Calculated properties

Q: What does DFT-r2SCAN give for rhombohedral WNa3O3F3 (space group #146)?
A: The volume is 13.1 Å³/atom.

Task: estimate the DFT-PBEsol result for orthorhombic Pt8WMo3 (space group #71).
Answer: volume 15.1 Å³/atom

Q: What does DFT-PBEsol give for La8SbAs4S3 (space group R-3m)?
A: The volume is 27.7 Å³/atom.

Q: What does DFT-HSE06 give for monoclinic YLaO3 (space group #12)?
A: The volume is 15.0 Å³/atom.